Computed values

* wurtzite AlN with Li on 8.33% of the cation sites and Ti on 16.7% of the cation sites, stress-free, one quasi-random Al36Ti8Li4N48 cell, lowest unconstrained path found for polarization reversal in 48 formula units: HSE06 on r²SCAN+rVV10 geometries (remark: not checked against measurements) switching barrier 61.9 meV per formula unit
* Ag-doped polar orthorhombic Hf0.5Zr0.5O2 (Pca2₁) with Ag on 6.25% of cation sites and charge-compensating vacancies on 4.69% of O sites, 0 GPa, one Hf15Zr15Ag2O61 quasirandom supercell, spatially uniform +P to −P switching, cross-plane oxygen motion through Pbcm: DFT (LDA) (remark: not checked against measurements) switching barrier 170.3 meV per formula unit, energy of the reversed state relative to the start, with the dopants left in place 17.2 meV per formula unit, spontaneous polarization (half the charge switched along c) 66.1 μC/cm²